At the G0W0@ωB97X-D3(BJ)//ωB97X-D3(BJ) level, gaseous PCl2(OSiMe3) (name: dichloro(trimethylsiloxy)phosphine) shows a BE of occupied level 7 (levels counted from the highest, degeneracies grouped) of 13.0 eV, a BE of occupied level 8 (levels counted from the highest, degeneracies grouped) of 13.9 eV, a BE of occupied level 9 (levels counted from the highest, degeneracies grouped) of 14.3 eV, a BE of occupied level 10 (levels counted from the highest, degeneracies grouped) of 14.7 eV, a BE of occupied level 11 (levels counted from the highest, degeneracies grouped) of 15.2 eV and a BE of occupied level 12 (levels counted from the highest, degeneracies grouped) of 15.3 eV.
At the G0W0@ωB97X-D3(BJ)//ωB97X-D3(BJ) level, gaseous BCl2(OtBu) (name: (tert-butoxy)dichloroborane) shows a BE of occupied level 7 (levels counted from the highest, degeneracies grouped) of 13.1 eV, a BE of occupied level 8 (levels counted from the highest, degeneracies grouped) of 13.7 eV, a BE of occupied level 9 (levels counted from the highest, degeneracies grouped) of 14.0 eV, a BE of occupied level 10 (levels counted from the highest, degeneracies grouped) of 14.7 eV, a BE of occupied level 11 (levels counted from the highest, degeneracies grouped) of 15.0 eV and a BE of occupied level 12 (levels counted from the highest, degeneracies grouped) of 16.1 eV.
At the G0W0@ωB97X-D3(BJ)//ωB97X-D3(BJ) level, gaseous MoCp(allyl)(CO) (name: (allyl)(carbonyl)(cyclopentadienyl)molybdenum) (remark: not checked against measurements; a ground state's spin is unsure) shows a BE of occupied level 7 (levels counted from the highest, degeneracies grouped) of 13.2 eV, a BE of occupied level 8 (levels counted from the highest, degeneracies grouped) of 13.3 eV, a BE of occupied level 9 (levels counted from the highest, degeneracies grouped) of 14.1 eV, a BE of occupied level 10 (levels counted from the highest, degeneracies grouped) of 14.1 eV, a BE of occupied level 11 (levels counted from the highest, degeneracies grouped) of 14.5 eV and a BE of occupied level 12 (levels counted from the highest, degeneracies grouped) of 14.6 eV.
According to G0W0@ωB97X-D3(BJ)//ωB97X-D3(BJ), gaseous Ti(OEt)2 (name: diethoxotitanium) (remark: not checked against measurements) has a BE of occupied level 7 (levels counted from the highest, degeneracies grouped) of 13.5 eV, a BE of occupied level 8 (levels counted from the highest, degeneracies grouped) of 14.0 eV, a BE of occupied level 9 (levels counted from the highest, degeneracies grouped) of 14.3 eV, a BE of occupied level 10 (levels counted from the highest, degeneracies grouped) of 15.2 eV, a BE of occupied level 11 (levels counted from the highest, degeneracies grouped) of 15.9 eV and a BE of occupied level 12 (levels counted from the highest, degeneracies grouped) of 15.9 eV.
According to G0W0@ωB97X-D3(BJ)//ωB97X-D3(BJ), gaseous MoO2(NH2)(iPr-amd) (name: amido(N,N'-diisopropylacetamidinato)dioxomolybdenum) (remark: not checked against measurements) has a BE of occupied level 7 (levels counted from the highest, degeneracies grouped) of 11.8 eV, a BE of occupied level 8 (levels counted from the highest, degeneracies grouped) of 12.1 eV, a BE of occupied level 9 (levels counted from the highest, degeneracies grouped) of 12.3 eV, a BE of occupied level 10 (levels counted from the highest, degeneracies grouped) of 12.6 eV, a BE of occupied level 11 (levels counted from the highest, degeneracies grouped) of 12.6 eV and a BE of occupied level 12 (levels counted from the highest, degeneracies grouped) of 12.9 eV.
At the G0W0@ωB97X-D3(BJ)//ωB97X-D3(BJ) level, gaseous SiMe3(NH2) (name: aminotrimethylsilane) shows a BE of occupied level 7 (levels counted from the highest, degeneracies grouped) of 14.3 eV, a BE of occupied level 8 (levels counted from the highest, degeneracies grouped) of 14.6 eV, a BE of occupied level 9 (levels counted from the highest, degeneracies grouped) of 16.5 eV and a BE of occupied level 10 (levels counted from the highest, degeneracies grouped) of 16.5 eV.
According to G0W0@ωB97X-D3(BJ)//ωB97X-D3(BJ), gaseous ZrCl4(PMe3) (name: tetrachloro(trimethylphosphine)zirconium) (remark: not checked against measurements) has a BE of occupied level 7 (levels counted from the highest, degeneracies grouped) of 12.8 eV, a BE of occupied level 8 (levels counted from the highest, degeneracies grouped) of 12.9 eV, a BE of occupied level 9 (levels counted from the highest, degeneracies grouped) of 13.2 eV, a BE of occupied level 10 (levels counted from the highest, degeneracies grouped) of 14.5 eV, a BE of occupied level 11 (levels counted from the highest, degeneracies grouped) of 15.0 eV and a BE of occupied level 12 (levels counted from the highest, degeneracies grouped) of 15.7 eV.
According to G0W0@ωB97X-D3(BJ)//ωB97X-D3(BJ), gaseous Au(PMe3) (name: (trimethylphosphine)gold) (remark: not checked against measurements) has a BE of occupied level 7 (levels counted from the highest, degeneracies grouped) of 12.3 eV, a BE of occupied level 8 (levels counted from the highest, degeneracies grouped) of 12.6 eV, a BE of occupied level 9 (levels counted from the highest, degeneracies grouped) of 14.4 eV, a BE of occupied level 10 (levels counted from the highest, degeneracies grouped) of 14.8 eV, a BE of occupied level 11 (levels counted from the highest, degeneracies grouped) of 15.5 eV and a BE of occupied level 12 (levels counted from the highest, degeneracies grouped) of 15.9 eV.
According to G0W0@ωB97X-D3(BJ)//ωB97X-D3(BJ), gaseous BCl2(OSiH3) (name: dichloro(siloxy)borane) has a BE of occupied level 7 (levels counted from the highest, degeneracies grouped) of 13.7 eV, a BE of occupied level 8 (levels counted from the highest, degeneracies grouped) of 15.3 eV, a BE of occupied level 9 (levels counted from the highest, degeneracies grouped) of 16.1 eV and a BE of occupied level 10 (levels counted from the highest, degeneracies grouped) of 17.3 eV.
At the G0W0@ωB97X-D3(BJ)//ωB97X-D3(BJ) level, gaseous MoS2 (name: molybdenum disulfide) (remark: not checked against measurements) shows a BE of occupied level 7 (levels counted from the highest, degeneracies grouped) of 10.7 eV, a BE of occupied level 8 (levels counted from the highest, degeneracies grouped) of 11.0 eV, a BE of occupied level 9 (levels counted from the highest, degeneracies grouped) of 11.3 eV, a BE of occupied level 10 (levels counted from the highest, degeneracies grouped) of 11.6 eV, a BE of occupied level 11 (levels counted from the highest, degeneracies grouped) of 11.7 eV and a BE of occupied level 12 (levels counted from the highest, degeneracies grouped) of 11.9 eV.
At the G0W0@ωB97X-D3(BJ)//ωB97X-D3(BJ) level, gaseous SeOF4 (name: tetrafluorooxoselenium) shows a BE of occupied level 7 (levels counted from the highest, degeneracies grouped) of 18.8 eV and a BE of occupied level 8 (levels counted from the highest, degeneracies grouped) of 19.4 eV.
At the G0W0@ωB97X-D3(BJ)//ωB97X-D3(BJ) level, gaseous InHBr (name: bromohydridoindium) (remark: not checked against measurements) shows a BE of occupied level 7 (levels counted from the highest, degeneracies grouped) of 23.3 eV, a BE of occupied level 8 (levels counted from the highest, degeneracies grouped) of 25.1 eV and a BE of occupied level 9 (levels counted from the highest, degeneracies grouped) of 25.3 eV.
According to G0W0@ωB97X-D3(BJ)//ωB97X-D3(BJ), gaseous Si(nPr)F2 (name: difluoro(propyl)silicon) (remark: not checked against measurements) has a BE of occupied level 7 (levels counted from the highest, degeneracies grouped) of 15.2 eV, a BE of occupied level 8 (levels counted from the highest, degeneracies grouped) of 15.7 eV, a BE of occupied level 9 (levels counted from the highest, degeneracies grouped) of 15.9 eV, a BE of occupied level 10 (levels counted from the highest, degeneracies grouped) of 16.2 eV, a BE of occupied level 11 (levels counted from the highest, degeneracies grouped) of 16.6 eV and a BE of occupied level 12 (levels counted from the highest, degeneracies grouped) of 17.3 eV.
According to G0W0@ωB97X-D3(BJ)//ωB97X-D3(BJ), gaseous GaMe(Me-amd) (name: (N,N'-dimethylacetamidinato)(methyl)gallium) (remark: not checked against measurements) has a BE of occupied level 7 (levels counted from the highest, degeneracies grouped) of 12.3 eV, a BE of occupied level 8 (levels counted from the highest, degeneracies grouped) of 12.8 eV, a BE of occupied level 9 (levels counted from the highest, degeneracies grouped) of 13.4 eV, a BE of occupied level 10 (levels counted from the highest, degeneracies grouped) of 13.7 eV, a BE of occupied level 11 (levels counted from the highest, degeneracies grouped) of 14.2 eV and a BE of occupied level 12 (levels counted from the highest, degeneracies grouped) of 14.5 eV.
According to G0W0@ωB97X-D3(BJ)//ωB97X-D3(BJ), gaseous Ir(hfac)(CO)2 (name: dicarbonyl(hexafluoroacetylacetonato)iridium) (remark: not checked against measurements) has a BE of occupied level 7 (levels counted from the highest, degeneracies grouped) of 13.1 eV, a BE of occupied level 8 (levels counted from the highest, degeneracies grouped) of 14.8 eV, a BE of occupied level 9 (levels counted from the highest, degeneracies grouped) of 15.2 eV, a BE of occupied level 10 (levels counted from the highest, degeneracies grouped) of 15.3 eV, a BE of occupied level 11 (levels counted from the highest, degeneracies grouped) of 15.7 eV and a BE of occupied level 12 (levels counted from the highest, degeneracies grouped) of 16.1 eV.
At the G0W0@ωB97X-D3(BJ)//ωB97X-D3(BJ) level, gaseous RuOBr (name: bromooxoruthenium) (remark: not checked against measurements; a ground state's spin is unsure) shows a BE of occupied level 7 (levels counted from the highest, degeneracies grouped) of 11.2 eV, a BE of occupied level 8 (levels counted from the highest, degeneracies grouped) of 11.5 eV, a BE of occupied level 9 (levels counted from the highest, degeneracies grouped) of 11.6 eV, a BE of occupied level 10 (levels counted from the highest, degeneracies grouped) of 12.0 eV, a BE of occupied level 11 (levels counted from the highest, degeneracies grouped) of 12.7 eV and a BE of occupied level 12 (levels counted from the highest, degeneracies grouped) of 12.9 eV.
At the G0W0@ωB97X-D3(BJ)//ωB97X-D3(BJ) level, gaseous TiO(OH)2 (name: dihydroxooxotitanium) (remark: not checked against measurements) shows a BE of occupied level 7 (levels counted from the highest, degeneracies grouped) of 27.1 eV and a BE of occupied level 8 (levels counted from the highest, degeneracies grouped) of 30.5 eV.
At the G0W0@ωB97X-D3(BJ)//ωB97X-D3(BJ) level, gaseous Hf(SiCl3)(NMe2)3 (name: tris(dimethylamido)(trichlorosilyl)hafnium) (remark: not checked against measurements) shows a BE of occupied level 7 (levels counted from the highest, degeneracies grouped) of 11.9 eV, a BE of occupied level 8 (levels counted from the highest, degeneracies grouped) of 12.7 eV, a BE of occupied level 9 (levels counted from the highest, degeneracies grouped) of 13.2 eV, a BE of occupied level 10 (levels counted from the highest, degeneracies grouped) of 13.4 eV, a BE of occupied level 11 (levels counted from the highest, degeneracies grouped) of 13.6 eV and a BE of occupied level 12 (levels counted from the highest, degeneracies grouped) of 14.1 eV.
According to G0W0@ωB97X-D3(BJ)//ωB97X-D3(BJ), gaseous S(OtBu)2 (name: bis(tert-butoxo)sulfur) has a BE of occupied level 7 (levels counted from the highest, degeneracies grouped) of 13.1 eV, a BE of occupied level 8 (levels counted from the highest, degeneracies grouped) of 13.3 eV, a BE of occupied level 9 (levels counted from the highest, degeneracies grouped) of 13.7 eV, a BE of occupied level 10 (levels counted from the highest, degeneracies grouped) of 14.1 eV, a BE of occupied level 11 (levels counted from the highest, degeneracies grouped) of 14.5 eV and a BE of occupied level 12 (levels counted from the highest, degeneracies grouped) of 15.4 eV.
At the G0W0@ωB97X-D3(BJ)//ωB97X-D3(BJ) level, gaseous Pd(OH) (name: hydroxopalladium) (remark: not checked against measurements) shows a BE of occupied level 7 (levels counted from the highest, degeneracies grouped) of 11.4 eV, a BE of occupied level 8 (levels counted from the highest, degeneracies grouped) of 11.6 eV, a BE of occupied level 9 (levels counted from the highest, degeneracies grouped) of 12.2 eV, a BE of occupied level 10 (levels counted from the highest, degeneracies grouped) of 14.8 eV and a BE of occupied level 11 (levels counted from the highest, degeneracies grouped) of 28.5 eV.
At the G0W0@ωB97X-D3(BJ)//ωB97X-D3(BJ) level, gaseous Nb(O)H (name: hydridooxoniobium) (remark: not checked against measurements) shows a BE of occupied level 7 (levels counted from the highest, degeneracies grouped) of 26.9 eV.
According to G0W0@ωB97X-D3(BJ)//ωB97X-D3(BJ), gaseous TiF2(NH3) (name: amminedifluorotitanium) (remark: not checked against measurements) has a BE of occupied level 7 (levels counted from the highest, degeneracies grouped) of 18.8 eV, a BE of occupied level 8 (levels counted from the highest, degeneracies grouped) of 29.9 eV, a BE of occupied level 9 (levels counted from the highest, degeneracies grouped) of 34.0 eV and a BE of occupied level 10 (levels counted from the highest, degeneracies grouped) of 34.4 eV.
At the G0W0@ωB97X-D3(BJ)//ωB97X-D3(BJ) level, gaseous Si(vinyl)F3 (name: trifluoro(vinyl)silane) shows a BE of occupied level 7 (levels counted from the highest, degeneracies grouped) of 16.7 eV, a BE of occupied level 8 (levels counted from the highest, degeneracies grouped) of 17.7 eV, a BE of occupied level 9 (levels counted from the highest, degeneracies grouped) of 18.2 eV, a BE of occupied level 10 (levels counted from the highest, degeneracies grouped) of 18.2 eV and a BE of occupied level 11 (levels counted from the highest, degeneracies grouped) of 19.7 eV.
At the G0W0@ωB97X-D3(BJ)//ωB97X-D3(BJ) level, gaseous Ge(OH)(hfac) (name: (hexafluoroacetylacetonato)(hydroxo)germanium) shows a BE of occupied level 7 (levels counted from the highest, degeneracies grouped) of 14.6 eV, a BE of occupied level 8 (levels counted from the highest, degeneracies grouped) of 15.3 eV, a BE of occupied level 9 (levels counted from the highest, degeneracies grouped) of 15.6 eV, a BE of occupied level 10 (levels counted from the highest, degeneracies grouped) of 16.2 eV, a BE of occupied level 11 (levels counted from the highest, degeneracies grouped) of 16.2 eV and a BE of occupied level 12 (levels counted from the highest, degeneracies grouped) of 17.0 eV.